First-principles data

r2SCAN+rVV10 run on hydroxylated α-cristobalite SiO2(101) (single silanols, 4.9 OH/nm²), reaction O-H* + Nb(OEt)5 → O-Nb(OEt)4* + EtOH (first ligand exchange), 1.63 nm² cell (remark: not checked against measurements) finished: pre-reaction adsorption energy (negative = energetically favorable) = -1.60 eV, final-state energy with the by-product desorbed, referenced to the isolated reactants = -0.93 eV, E(separated products) − E(separated reactants) at the best site found = -1.39 eV, energy of the adsorbed products relative to the separated reactants, prior to desorption = -1.96 eV, energy required to desorb the gaseous product = 1.03 eV